Calculated properties

CsK4CuSb2 [R-3m] was studied in r2SCAN+rVV10, where its density equals 3.41 g cm⁻³, its signed distance to the hull of all other phases (positive above) equals 10 meV per atom and its cohesive energy of the solid equals 2.27 eV atom⁻¹.